First-principles data

We ran r²SCAN on monoclinic Y5GaS5 in C2/m and found that its absorption cross section per unit volume of a small sphere in water from 400 to 700 nm is 12 μm²/μm³ and its absorption cross section per unit volume of a small sphere in water from 700 to 1350 nm is 9.8 μm²/μm³.
When tetragonal Sc5MgAu4 in P4/mmm is calculated with r²SCAN, the absorption cross section per unit volume of a small sphere in water from 400 to 700 nm is 27 μm²/μm³ and the absorption cross section per unit volume of a small sphere in water from 700 to 1350 nm is 8.8 μm²/μm³.
When tetragonal ordered YIn0.5Al0.5 in P4/mmm is calculated with r²SCAN, the absorption cross section per unit volume of a small sphere in water from 400 to 700 nm is 13 μm²/μm³ and the absorption cross section per unit volume of a small sphere in water from 700 to 1350 nm is 3.2 μm²/μm³.
We ran r²SCAN+rVV10 on orthorhombic ScSnSe3 in Cmc21 and found that its absorption cross section per unit volume of a small sphere in water from 400 to 700 nm is 9.0 μm²/μm³ and its absorption cross section per unit volume of a small sphere in water from 700 to 1350 nm is 3.3 μm²/μm³.
We ran r²SCAN on hexagonal YZrB4 in P6/mmm and found that its absorption cross section per unit volume of a small sphere in water from 400 to 700 nm is 12 μm²/μm³ and its absorption cross section per unit volume of a small sphere in water from 700 to 1350 nm is 11 μm²/μm³.
When tetragonal Ca2Ir3PdGe4 in P-4m2 is calculated with r²SCAN, the absorption cross section per unit volume of a small sphere in water from 400 to 700 nm is 26 μm²/μm³ and the absorption cross section per unit volume of a small sphere in water from 700 to 1350 nm is 4.4 μm²/μm³.
When L21 UNi2In is calculated with r²SCAN, the absorption cross section per unit volume of a small sphere in water from 400 to 700 nm is 19 μm²/μm³ and the absorption cross section per unit volume of a small sphere in water from 700 to 1350 nm is 6.2 μm²/μm³.
When BaSrPt4 in F-43m is calculated with r²SCAN, the absorption cross section per unit volume of a small sphere in water from 400 to 700 nm is 20 μm²/μm³ and the absorption cross section per unit volume of a small sphere in water from 700 to 1350 nm is 4.9 μm²/μm³.
We ran r²SCAN on tetragonal Ir8In in I4/mmm and found that its absorption cross section per unit volume of a small sphere in water from 400 to 700 nm is 9.5 μm²/μm³ and its absorption cross section per unit volume of a small sphere in water from 700 to 1350 nm is 2.5 μm²/μm³.
We ran r²SCAN on cubic Sr3Rh4Pb13 in Pm-3n and found that its absorption cross section per unit volume of a small sphere in water from 400 to 700 nm is 15 μm²/μm³ and its absorption cross section per unit volume of a small sphere in water from 700 to 1350 nm is 4.3 μm²/μm³.
When Ta2CSb2 in R-3m is calculated with r²SCAN+rVV10, the absorption cross section per unit volume of a small sphere in water from 400 to 700 nm is 13 μm²/μm³ and the absorption cross section per unit volume of a small sphere in water from 700 to 1350 nm is 4.6 μm²/μm³.
When monoclinic Mg3RhIn in C2/m is calculated with r²SCAN, the absorption cross section per unit volume of a small sphere in water from 400 to 700 nm is 16 μm²/μm³ and the absorption cross section per unit volume of a small sphere in water from 700 to 1350 nm is 6.2 μm²/μm³.